Computed values

compound & space group & functional & remark & ΔE_mix vs. P-62m Ta3Ru3GeSi2 and P-62m Nb3Ru3GeSi2 [meV per atom] \\
\hline
orthorhombic Ge1 Nb2 Ru3 Si2 Ta1 & Amm2, No. 38 & DFT (r2SCAN) & doubtful: the cell and its end members may not have kept one structure & -0.846 \\